1. AlB2-type yttrium diboride (P6/mmm), neutral O at an interstitial site (O$_\text{i}$), Y-rich case, periodic cell with 24 atoms: PBEsol formation energy -2.27 eV
2. Ga$_{2}$InAsSb$_{2}$(11$\bar{2}$0) surface (P3m1), t$_{film}$ = 8.6 Å: PBEsol electron affinity 4.00 eV
3. CdI2-type platinum diselenide: optB88-vdW (remark: doubtful: it includes the strain energy of another functional's geometry) formation energy -0.36 eV per atom
4. NiCu(110) surface (P4/nmm), t$_{film}$ = 5.3 Å: PBEsol mean distance to the nearest neighbour 2.430 Å, distance between the film's outermost nuclei 3.534 Å, shortest distance between two atoms 2.386 Å
5. Hf2TiSi3C6 (Cm): HSEsol calculated band gap 1.87 eV
6. Hf$_{3}$TiCN$_{3}$ (P4mm): PET-OMAD-S (machine-learned potential) lowest optical phonon at the zone centre (negative if imaginary) 104.0 cm⁻¹
7. titanium digermanide, (001)-cut slab, ~11 Å thick, outermost Ti replaced by Si: PBEsol density of states within about 0.2 eV of the Fermi level 0.408 states/eV per atom
8. Cs$_{3}$AgCl$_{4}$ (Pm$\bar{3}$m): MACE-MPA-0 (machine-learned potential) volume 39.0 Å³ per atom
9. CoNiSi$_{2}$(010) surface (Pmc2$_{1}$), t$_{film}$ = 23.0 Å: PBEsol mean distance to the nearest neighbour 2.244 Å, distance between the film's outermost nuclei 21.98 Å, shortest distance between two atoms 2.190 Å
10. 6H-Ba$_{4}$Ta$_{2}$O$_{9}$ (P6$_{3}$/m): PBE0@PBE calculated widest gap near the Fermi level 6.497 eV, calculated gap between filled and empty levels 6.497 eV
11. GaAlPSb(11$\bar{2}$0) surface (R3m), t$_{film}$ = 8.2 Å: revPBE calculated band gap 0.92 eV
12. RbFe2As2 (I4/mmm), (101) surface, 7.2 Å film: SevenNet-0 (machine-learned potential) surface energy 0.86 J/m²